Relaxed structures from a DFT study of P on Si's site next to a vacancy of Ge in SiGe (F-43m)

They can include metastable forms and reference structures, such as a clean host or a free molecule. Learned potentials proposed many of the starting structures, and made any amorphous part.

A periodic cell (Ge107PSi107, net moment 1 μB), relaxed in HSE06:
215
Lattice="-0.0001 0 -16.6403 16.6402 0 0.0001 0 -16.6402 0" pbc="T T T"
Ge 11.108 -16.635 -16.629
Ge 13.921 -13.87 -16.592
Ge 11.109 -11.112 -16.632
Ge 13.889 -2.769 -16.622
Si 0.972 -15.271 -15.616
Si 6.919 -15.26 -15.264
Si 4.108 -12.518 -15.275
Si 9.698 -12.484 -15.253
Si 1.381 -9.7 -15.259
Si 6.912 -9.726 -15.263
Si 12.458 -9.685 -15.25
Si 4.157 -6.93 -15.263
Si 9.687 -6.927 -15.257
Si 15.249 -6.936 -15.254
Si 1.376 -4.14 -15.291
Si 6.913 -4.142 -15.266
Si 4.086 -1.371 -15.315
Si 9.707 -1.382 -15.255
Si 15.253 -1.345 -15.258
Si 12.482 -15.238 -15.238
Si 15.211 -12.408 -15.216
Si 12.484 -4.165 -15.246
Ge 2.541 -16.615 -14.092
Ge 13.855 -16.636 -13.86
Ge 5.51 -13.882 -13.89
Ge 11.083 -13.862 -13.859
Ge 16.587 -13.87 -13.926
Ge 2.758 -11.104 -13.882
Ge 8.301 -11.104 -13.871
Ge 5.536 -8.325 -13.876
Ge 11.067 -8.31 -13.863
Ge 16.636 -8.317 -13.866
Ge 13.858 -5.558 -13.863
Ge 2.766 -5.529 -13.892
Ge 8.299 -5.533 -13.874
Ge 11.092 -2.773 -13.87
Ge 16.617 -2.77 -13.894
Ge 5.496 -2.75 -13.902
Ge 8.31 0.001 -13.873
Ge 13.832 -11.041 -13.838
Si 4.032 -15.276 -12.609
Si 9.696 -15.255 -12.479
Si 15.233 -15.238 -12.487
Si 1.365 -12.505 -12.521
Si 6.907 -12.497 -12.492
Si 12.467 -12.47 -12.472
Si 4.149 -9.717 -12.493
Si 9.69 -9.713 -12.481
Si 15.245 -9.685 -12.463
Si 1.383 -6.922 -12.493
Si 6.923 -6.935 -12.49
Si 12.467 -6.937 -12.472
Si 4.147 -4.151 -12.497
Si 9.697 -4.156 -12.485
Si 15.241 -4.165 -12.489
Si 1.353 -1.373 -12.529
Si 6.903 -1.383 -12.506
Si 12.47 -1.391 -12.475
Ge 5.475 -16.633 -11.166
Ge 16.624 -16.635 -11.113
Ge 2.749 -13.883 -11.13
Ge 8.303 -13.871 -11.097
Ge 13.854 -13.862 -11.088
Ge 5.535 -11.101 -11.102
Ge 11.079 -11.093 -11.084
Ge 16.627 -11.112 -11.114
Ge 2.765 -8.325 -11.109
Ge 8.311 -8.319 -11.098
Ge 13.858 -8.31 -11.072
Ge 5.537 -5.544 -11.109
Ge 11.086 -5.539 -11.091
Ge 16.635 -5.545 -11.097
Ge 2.758 -2.751 -11.128
Ge 8.304 -2.765 -11.107
Ge 13.865 -2.773 -11.097
Ge 11.084 0 -11.089
Si 1.375 -15.26 -9.72
Si 6.898 -15.264 -9.738
Si 12.474 -15.255 -9.701
Si 4.147 -12.501 -9.731
Si 9.697 -12.489 -9.702
Si 15.248 -12.484 -9.703
Si 1.38 -9.725 -9.723
Si 6.927 -9.714 -9.715
Si 12.476 -9.713 -9.695
Si 4.155 -6.938 -9.724
Si 9.704 -6.937 -9.709
Si 15.251 -6.927 -9.692
Si 6.931 -4.163 -9.72
Si 12.48 -4.156 -9.702
Si 1.38 -4.144 -9.727
Si 4.147 -1.383 -9.729
Si 9.7 -1.389 -9.705
Si 15.25 -1.382 -9.712
Ge 8.316 -16.637 -8.321
Ge 5.537 -13.875 -8.33
Ge 11.092 -13.871 -8.308
Ge 16.638 -13.875 -8.321
Ge 2.767 -11.115 -8.331
Ge 8.316 -11.095 -8.321
Ge 13.866 -11.104 -8.306
Ge -0.002 -8.338 -8.322
Ge 5.543 -8.324 -8.332
Ge 11.093 -8.319 -8.316
Ge 2.771 -5.541 -8.347
Ge 8.321 -5.546 -8.326
Ge 13.869 -5.533 -8.304
Ge -0.001 -2.765 -8.324
Ge 5.547 -2.769 -8.342
Ge 11.101 -2.765 -8.309
Ge 2.768 0 -8.33
Ge 13.868 0.001 -8.315
Si 4.161 -9.723 -6.952
Si 1.39 -6.933 -6.954
Si 4.169 -4.167 -6.959
Si 4.155 -15.261 -6.935
Si 9.732 -15.264 -6.903
Si 15.259 -15.26 -6.924
Si 1.387 -12.5 -6.925
Si 6.936 -12.492 -6.941
Si 12.486 -12.497 -6.912
Si 9.71 -9.714 -6.932
Si 15.258 -9.726 -6.917
Si 6.938 -6.941 -6.943
Si 12.485 -6.935 -6.928
Si 9.715 -4.163 -6.936
Si 15.261 -4.142 -6.918
Si 1.389 -1.386 -6.934
Si 6.935 -1.392 -6.94
Si 12.5 -1.383 -6.908
Ge 5.552 -11.103 -5.557
Ge 2.778 -8.323 -5.574
Ge 0.005 -5.551 -5.554
Ge 5.557 -5.549 -5.562
Ge 2.785 -2.789 -5.571
Ge 8.337 -2.769 -5.552
Ge 5.546 -0.006 -5.551
Ge 11.161 -16.633 -5.48
Ge 2.772 -13.889 -5.528
Ge 8.325 -13.875 -5.542
Ge 13.885 -13.882 -5.515
Ge 0.007 -11.121 -5.523
Ge 11.097 -11.101 -5.54
Ge 8.327 -8.324 -5.548
Ge 13.871 -8.325 -5.541
Ge 11.104 -5.543 -5.542
Ge 13.897 -2.75 -5.501
Ge 0.01 0 -5.535
Si 6.93 -15.261 -4.16
Si 4.161 -12.482 -4.166
Si 9.725 -12.501 -4.152
Si 1.39 -9.695 -4.178
Si 6.947 -9.723 -4.166
Si 12.488 -9.717 -4.154
Si 4.179 -6.955 -4.184
Si 9.719 -6.938 -4.16
Si 15.258 -6.93 -4.162
Si 1.422 -4.184 -4.177
Si 6.954 -4.167 -4.174
Si 12.492 -4.151 -4.152
Si 4.171 -1.418 -4.176
Si 9.723 -1.383 -4.152
Si 1.389 -15.279 -4.12
Si 15.27 -12.518 -4.113
Si 15.31 -1.371 -4.091
Si 12.604 -15.276 -4.038
Ge 5.523 -13.889 -2.777
Ge 11.125 -13.883 -2.754
Ge 2.794 -11.058 -2.799
Ge 8.326 -11.115 -2.772
Ge 13.877 -11.104 -2.763
Ge 0.001 -8.32 -2.78
Ge 5.569 -8.323 -2.783
Ge 11.104 -8.325 -2.77
Ge 2.792 -5.581 -2.797
Ge 8.342 -5.541 -2.776
Ge 13.887 -5.529 -2.771
Ge 0.097 -2.779 -2.758
Ge 5.566 -2.789 -2.79
Ge 11.123 -2.751 -2.763
Ge 2.759 -0.093 -2.764
Ge 8.325 0 -2.773
Ge 0.03 -13.897 -2.69
Ge 14.087 -16.615 -2.546
Si 4.115 -15.279 -1.394
Si 9.715 -15.26 -1.38
Si 6.92 -12.5 -1.392
Si 12.516 -12.505 -1.37
Si 1.411 -12.425 -1.416
Si 4.173 -9.695 -1.395
Si 9.718 -9.725 -1.385
Si 15.254 -9.7 -1.386
Si 1.391 -6.938 -1.396
Si 6.949 -6.933 -1.395
Si 12.488 -6.922 -1.388
Si 4.172 -4.184 -1.427
Si 9.722 -4.144 -1.385
Si 15.286 -4.14 -1.381
Si 6.929 -1.386 -1.394
Si 12.524 -1.373 -1.358
P 1.328 -1.339 -1.333
Si 15.611 -15.271 -0.977
Ge 2.753 -2.779 -0.102
Ge 2.685 -13.897 -0.035
Ge 8.316 -13.875 -0.002
Ge 5.518 -11.121 -0.012
Ge 16.635 -11.086 0
Ge 2.775 -8.32 -0.006
Ge 8.317 -8.338 -0.003
Ge 13.861 -8.317 -0.001
Ge 0 -5.558 -0.005
Ge 5.549 -5.551 -0.01
Ge 11.092 -5.545 0.001
Ge 8.319 -2.765 -0.004
Ge 5.53 0 -0.015

A periodic cell (Ge107PSi107, charge -2, net moment 1 μB), relaxed in HSE06:
215
Lattice="-0.0001 0 -16.6403 16.6402 0 0.0001 0 -16.6402 0" pbc="T T T"
Ge 11.124 -16.63 -16.631
Ge 2.566 -14.031 -16.589
Ge 5.502 -11.139 -16.636
Ge 0.005 -5.536 -16.638
Ge 11.131 -5.507 -16.627
Ge 14.022 -2.618 -16.56
Si 0.792 -15.634 -15.634
Si 6.914 -15.26 -15.261
Si 4.066 -12.573 -15.305
Si 9.704 -12.485 -15.255
Si 1.376 -9.721 -15.263
Si 6.911 -9.728 -15.266
Si 12.469 -9.699 -15.254
Si 4.152 -6.931 -15.258
Si 9.714 -6.913 -15.261
Si 15.254 -6.927 -15.255
Si 1.365 -4.114 -15.263
Si 6.922 -4.148 -15.259
Si 12.556 -4.091 -15.271
Si 4.087 -1.36 -15.267
Si 9.719 -1.378 -15.257
Si 15.552 -1.078 -15.329
Si 12.517 -15.244 -15.244
Si 15.222 -12.478 -15.241
Ge 2.566 -16.588 -14.032
Ge 16.605 -13.982 -13.982
Ge 5.497 -13.887 -13.887
Ge 11.099 -13.872 -13.873
Ge 2.754 -11.136 -13.892
Ge 8.304 -11.104 -13.873
Ge 13.855 -11.079 -13.864
Ge -0.002 -8.322 -13.874
Ge 5.533 -8.332 -13.876
Ge 11.082 -8.313 -13.869
Ge 2.764 -5.522 -13.89
Ge 8.312 -5.54 -13.873
Ge 13.868 -5.535 -13.869
Ge 5.508 -2.757 -13.897
Ge 11.111 -2.769 -13.874
Ge 16.599 -2.719 -13.889
Ge 8.314 0 -13.876
Ge 13.911 -0.023 -13.887
Si 4.066 -15.304 -12.574
Si 1.345 -12.562 -12.563
Si 9.704 -15.254 -12.486
Si 15.222 -15.24 -12.478
Si 6.903 -12.5 -12.501
Si 12.473 -12.477 -12.477
Si 4.14 -9.734 -12.504
Si 9.694 -9.711 -12.487
Si 15.249 -9.704 -12.48
Si 1.383 -6.924 -12.496
Si 6.926 -6.94 -12.491
Si 12.479 -6.928 -12.486
Si 4.152 -4.153 -12.486
Si 9.711 -4.155 -12.493
Si 15.263 -4.148 -12.496
Si 1.393 -1.392 -12.503
Si 6.913 -1.386 -12.5
Si 12.494 -1.374 -12.495
Ge 5.502 -16.635 -11.14
Ge 2.754 -13.892 -11.137
Ge 8.304 -13.872 -11.105
Ge 13.855 -13.863 -11.08
Ge 5.534 -11.105 -11.105
Ge 11.084 -11.093 -11.094
Ge 16.637 -11.138 -11.138
Ge 2.765 -8.332 -11.115
Ge 8.313 -8.322 -11.098
Ge 13.866 -8.313 -11.091
Ge 5.541 -5.548 -11.105
Ge 11.093 -5.542 -11.095
Ge 16.637 -5.54 -11.101
Ge 2.767 -2.764 -11.096
Ge 8.316 -2.768 -11.109
Ge 13.868 -2.771 -11.103
Ge 11.095 -0.002 -11.1
Ge 16.633 -0.003 -11.118
Si 1.376 -15.262 -9.722
Si 6.911 -15.266 -9.728
Si 12.469 -15.253 -9.7
Si 4.14 -12.503 -9.735
Si 9.694 -12.486 -9.712
Si 15.249 -12.479 -9.705
Si 1.377 -9.735 -9.736
Si 6.924 -9.716 -9.716
Si 12.478 -9.706 -9.707
Si 4.155 -6.945 -9.723
Si 9.707 -6.934 -9.711
Si 15.256 -6.927 -9.705
Si 1.387 -4.159 -9.711
Si 6.937 -4.162 -9.718
Si 12.485 -4.153 -9.708
Si 4.161 -1.388 -9.713
Si 9.707 -1.385 -9.709
Si 15.254 -1.382 -9.715
Ge 8.317 -16.638 -8.322
Ge -0.001 -13.873 -8.323
Ge 5.534 -13.875 -8.333
Ge 11.082 -13.868 -8.314
Ge 2.765 -11.114 -8.332
Ge 8.313 -11.097 -8.322
Ge 13.866 -11.091 -8.314
Ge 0 -8.335 -8.335
Ge 5.542 -8.327 -8.327
Ge 11.094 -8.317 -8.318
Ge 2.773 -5.555 -8.332
Ge 8.324 -5.545 -8.322
Ge 13.871 -5.536 -8.313
Ge -0.001 -2.769 -8.323
Ge 5.556 -2.772 -8.328
Ge 11.103 -2.766 -8.313
Ge 2.769 0 -8.328
Ge 13.868 0 -8.318
Si 4.17 -4.17 -6.951
Si 4.152 -15.258 -6.931
Si 9.714 -15.261 -6.914
Si 15.254 -15.254 -6.928
Si 1.383 -12.495 -6.924
Si 6.926 -12.49 -6.94
Si 12.479 -12.486 -6.929
Si 4.155 -9.722 -6.945
Si 9.707 -9.71 -6.935
Si 15.256 -9.705 -6.927
Si 1.388 -6.943 -6.943
Si 6.936 -6.939 -6.94
Si 12.485 -6.928 -6.929
Si 9.715 -4.157 -6.932
Si 15.258 -4.146 -6.92
Si 1.386 -1.384 -6.934
Si 6.939 -1.389 -6.929
Si 12.496 -1.382 -6.911
Ge 2.773 -8.331 -5.555
Ge 5.555 -5.55 -5.55
Ge 2.784 -2.785 -5.568
Ge 0.005 -16.637 -5.537
Ge 11.131 -16.627 -5.507
Ge 2.764 -13.889 -5.523
Ge 8.312 -13.873 -5.541
Ge 13.868 -13.868 -5.535
Ge 5.541 -11.105 -5.548
Ge 11.093 -11.095 -5.542
Ge 16.637 -11.1 -5.54
Ge 8.324 -8.322 -5.546
Ge 13.871 -8.312 -5.537
Ge 0.005 -5.547 -5.548
Ge 11.105 -5.537 -5.537
Ge 8.339 -2.766 -5.538
Ge 13.897 -2.75 -5.505
Ge 5.543 -0.004 -5.545
Si 4.152 -12.486 -4.153
Si 9.711 -12.492 -4.156
Si 1.387 -9.711 -4.159
Si 6.937 -9.718 -4.163
Si 12.485 -9.707 -4.154
Si 4.17 -6.95 -4.171
Si 9.715 -6.931 -4.158
Si 1.413 -4.167 -4.168
Si 6.949 -4.162 -4.163
Si 4.159 -1.407 -4.167
Si 1.365 -15.262 -4.115
Si 6.922 -15.258 -4.148
Si 12.556 -15.271 -4.091
Si 15.263 -12.495 -4.149
Si 15.258 -6.919 -4.146
Si 12.493 -4.144 -4.145
Si 9.73 -1.38 -4.141
Si 15.286 -1.353 -4.096
Ge 5.508 -13.896 -2.758
Ge 11.111 -13.874 -2.769
Ge 2.767 -11.096 -2.765
Ge 8.316 -11.108 -2.769
Ge 13.868 -11.102 -2.772
Ge -0.001 -8.322 -2.77
Ge 5.556 -8.327 -2.772
Ge 11.103 -8.312 -2.766
Ge 2.784 -5.568 -2.786
Ge 8.339 -5.538 -2.767
Ge 13.897 -5.505 -2.751
Ge 5.557 -2.781 -2.781
Ge 2.748 -0.073 -2.755
Ge 8.323 0.001 -2.765
Ge 16.599 -13.888 -2.72
Ge 0.089 -2.749 -2.75
Ge 11.139 -2.741 -2.742
Ge 14.022 -16.56 -2.619
Si 4.087 -15.267 -1.361
Si 9.719 -15.257 -1.378
Si 1.393 -12.502 -1.392
Si 6.913 -12.499 -1.387
Si 12.494 -12.495 -1.374
Si 4.161 -9.713 -1.388
Si 9.707 -9.708 -1.385
Si 15.254 -9.714 -1.382
Si 1.386 -6.933 -1.385
Si 6.939 -6.928 -1.389
Si 12.496 -6.911 -1.382
Si 4.159 -4.167 -1.408
Si 9.73 -4.141 -1.381
Si 15.286 -4.095 -1.354
Si 6.925 -1.382 -1.383
Si 12.559 -1.356 -1.357
P 1.323 -1.313 -1.313
Si 15.552 -15.328 -1.079
Ge 2.748 -2.754 -0.074
Ge 8.314 -13.875 0
Ge 13.911 -13.886 -0.024
Ge 11.095 -11.099 -0.002
Ge 16.633 -11.117 -0.003
Ge 2.769 -8.327 -0.001
Ge 8.317 -8.321 0.002
Ge 13.868 -8.317 0
Ge 5.543 -5.544 -0.004
Ge 8.323 -2.764 0
Ge 5.516 -0.003 -0.004
